Calculated properties

Calculations on the reaction HfCl4 → HfCl3* + Cl* on clean Cu(110) (A = 1.08 nm² per cell) with r²SCAN+rVV10 (remark: the saddle may be that of another motion) yield a transition-state Bader charge of the reacting Hf atom of 2.07 e and a transition-state Bader charge of the reacting Cl atom of -0.57 e. With r²SCAN on HSE06 geometries, we obtain for substitutional carbon on the silicon site paired with substitutional carbon on the silicon site in low quartz (SiO2) (charge +1, spin 1/2, about C1 symmetry, nucleus: C with 3 O at 1.27 to 1.28 Å, part of the defect, 3.99 Å from the atom with the most spin) (remark: in a test radical the isotropic part was over 25% off the all-electron value) an A_iso(¹³C) of 0.00 MHz and an axial component b of the carbon-13 hyperfine tensor (A∥ = a + 2b) of 0.29 MHz. Calculations on one extra Zn atom in carbon-doped silicon oxide (SiCOH) with a 1:3 methyl-to-Si ratio (q = +1, average of the lowest-energy sites of the cells) with r2SCAN (remark: the glass is a bond-switching model) yield a net atomic charge of Zn from Bader analysis of 0.80 e and a M_tot of 1 μ_B. With r²SCAN on HSE06 geometries, we obtain for interstitial Ta in beta-Si3N4 (space group P63/m) (charge +1, spin 1, about S6 symmetry, nucleus: N with 3 Si at 1.71 to 1.73 Å, 4.46 Å from the atom with the most spin, mean of 6 alike) a CQ(¹⁴N) of -2.39 MHz and a local spin population from Voronoi analysis of 0.002 electrons.